* AcCrTeO6 (P312): r2SCAN+U minimum tellurium–oxygen bond distance d$_{min}$ 1.93 angstrom, minimum chromium–oxygen bond distance d$_{min}$ 1.99 angstrom, minimum actinium–oxygen bond distance d$_{min}$ 2.53 angstrom
* Sc$_2$Mn$_5$B$_4$ (Fmmm): DFT (r2SCAN) E$_f$ -0.32 eV/atom
* BaCuTaSe$_4$ (P2$_1$/m): r2SCAN+rVV10 mean Bader charge on barium atoms 1.54 e, mean Bader charge on copper atoms 0.32 e, mean Bader charge on tantalum atoms 1.75 e, mean Bader charge on selenium atoms -0.90 e
* RbKGeBr4 (I4mm): r2SCAN+rVV10 computed E$_{gap}$ 1.18 eV
* Zr$_3$CBi (Cmmm): DFT (r2SCAN) λ at the reflectance dip 440 nm, reflectance at the dip 40 %
* LaNi$_3$Au$_2$ (P6/mmm): DFT (r2SCAN) EFG V$_{zz}$ (La) 13.5 ×10²¹ V/m², (V$_{xx}$ − V$_{yy}$)/V$_{zz}$ at the La site 0.00, La NQCC (absolute value) 67.1 MHz, highest nuclear quadrupole resonance frequency of lanthanum 14.4 MHz, EFG V$_{zz}$ (Ni) 2.58 ×10²¹ V/m², (V$_{xx}$ − V$_{yy}$)/V$_{zz}$ at the Ni site 0.58
* ScFe$_{22}$B$_6$ (Fm$\bar{3}$m): DFT (r2SCAN) site-projected magnetic moment of Sc -0.38 Bohr magnetons, site-projected magnetic moment of B -0.22 Bohr magnetons
* C$_{12}$H$_{20}$N$_2$O$_2$ (C2/c): r2SCAN+rVV10 shifted to the HSE06 gap E$_{onset}$ (direct absorption, α = 1/μm) 4.70 eV, computed absorption threshold measured from the band-gap energy 1.37 eV, E$_{onset}$ (direct absorption, α = 10/μm) 6.09 eV, direct-transition absorption coefficient α(589 nm) 0.00 per μm, theoretical maximum power conversion efficiency of a 0.5 μm thick solar cell from direct absorption 0.0 %